First-principles data

Calculations on MgCd2ZnTe4 in I-4 with PBEsol yield a formation energy of -0.49 eV per atom.

With PBE, we obtain for Ge₃CSi₄O₁₆ in C2 a formation energy of -2.07 eV per atom.

Calculations on Hf₃Ge₃N₈ in R3 with PBEsol (remark: doubtful: it includes the strain energy of another functional's geometry) yield a formation energy of -0.78 eV per atom.

Calculations on 2H-SnS₂ in P3̄m1 with optB88-vdW (remark: doubtful: it includes the strain energy of another functional's geometry) yield a formation energy of -0.53 eV per atom. Experimentally, it has a formation enthalpy of -153.55 kJ/mol (298 K).

Calculations on Sn₄Ge₃ in C2/m with SCAN (remark: doubtful: it includes the strain energy of another functional's geometry) yield a formation energy of 0.26 eV per atom.

With LDA, we obtain for orthorhombic MgSiN₂ (remark: doubtful: it includes the strain energy of another functional's geometry) a formation energy of -1.47 eV per atom.

With PBEsol, we obtain for Ti₃Ta₃Al₂C₄ in P3m1 a formation energy of -0.75 eV per atom.

With WC, we obtain for LaPtGe in I4₁md (remark: doubtful: it includes the strain energy of another functional's geometry) a formation energy of -1.08 eV per atom.

With optB88-vdW, we obtain for HfZrSe2Te2 in P3m1 (remark: doubtful: it includes the strain energy of another functional's geometry) a formation energy of -1.21 eV per atom.

With PET-OMat-S (machine-learned potential), we obtain for BaFe₂PAs in I4mm a formation energy of -0.67 eV per atom.

Calculations on NiBiP in Pca2₁ with r²SCAN (remark: doubtful: it includes the strain energy of another functional's geometry) yield a formation energy of -0.07 eV per atom.

Calculations on Ti₂HfSnS₈ in C222 with PET-OMAD-S (machine-learned potential) yield a formation energy of -1.00 eV per atom.

With PBE, we obtain for NbRu₃Al₂ in Cmmm (remark: doubtful: it includes the strain energy of another functional's geometry) a formation energy of -0.61 eV per atom.

Calculations on In₃Ga₂P₂As₃ in R3m with r²SCAN yield a formation energy of -0.38 eV per atom.

Calculations on a freestanding sheet of MoSeTe in R3m (1 ML) with LDA yield a formation energy of -0.36 eV per atom.

Calculations on a sheet of Sb2S3 in Pnma (1 layer) with PET-OMAD-S+D3(BJ) (machine-learned potential) yield a formation energy of -0.22 eV per atom.